1. amorphous Ga-Zn oxide (Ga:Zn = 2:1), Ga atom (bonded to 4 O at 1.80 to 1.88 Å), defect-free, quenched sample 3: r²SCAN with semicore states (remark: such values missed their lab check; a learned potential made the glass) quadrupole coupling C_Q of ⁷¹Ga -19.3 MHz
2. indium gallium oxide (amorphous, 1 In per 5 Ga), Ga atom (bonded to 4 O; 3.44 Å from the defect) (the lower in coupling of 2 such) at an O vacancy with one H 2.2 Å away (charge -1; as H on metal; the missing O was bonded to 3 Ga; the metals nearest to the vacant site are Ga at 1.5 Å, Ga at 1.6 Å, Ga at 2.2 Å, In at 3.2 Å and Ga at 3.4 Å): r2SCAN meta-GGA (remark: such values missed their lab check; a learned potential made the glass; metals trap two of the electrons, and in HSE06 such forms are almost never as stable as charge +1; the sign means little, as η is near 1) quadrupole coupling C_Q of ⁷¹Ga -8.6 MHz, field-gradient asymmetry η 0.98
3. amorphous Ga-Zn oxide (Ga:Zn = 5:1), Ga atom (bonded to 5 O; 3.70 Å from the defect) at an O vacancy holding two H (charge 0; as two H on metals; the missing O was bonded to 3 Ga; nearest metals Ga at 1.7 Å, Ga at 1.9 Å, Ga at 2.1 Å, Zn at 2.9 Å and Ga at 3.0 Å): LAK on r²SCAN geometries (remark: such values missed their lab check; a learned potential made the glass) quadrupole coupling C_Q of ⁷¹Ga -16.3 MHz
4. indium gallium oxide (amorphous, 1 In per 2 Ga), Ga atom (bonded to 4 O; 3.37 Å from the defect) at an O vacancy holding one H (charge -1; as H on metal; the missing O was bonded to 1 In and 3 Ga; nearest metals Ga at 1.7 Å, Ga at 1.9 Å, Ga at 2.2 Å, In at 2.5 Å and Ga at 3.4 Å): r2SCAN meta-GGA (remark: such values missed their lab check; a learned potential made the glass; it may ionize in a larger cell; metals trap two of the electrons, and in HSE06 such forms are almost never as stable as charge +1) quadrupole coupling C_Q of ⁷¹Ga -16.0 MHz, field-gradient asymmetry η 0.69
5. a-In–Ga–Zn–O with cation ratio In:Ga:Zn = 1:4:1, Ga atom (bonded to 4 O; 3.28 Å from the defect) at interstitial H (charge +1; as a hydroxyl; nearest metals Ga at 2.2 Å, Zn at 2.4 Å, Ga at 2.7 Å, In at 2.8 Å and In at 2.9 Å): LAK on r²SCAN geometries (remark: such values missed their lab check; a learned potential made the glass) quadrupole coupling C_Q of ⁷¹Ga 10.5 MHz